As₂OS₂ (P4/nmm)
functional: rVV10
remark: doubtful: the gap is so narrow that the bands may be inverted
directionally averaged hole effective mass (harmonic mean): 0.062 m0